Computed values

amorphous As34S43Se23 by r2SCAN with HSE06's shift (remark: a learned potential made the glass) → optical constant n at 1550 nm 2.558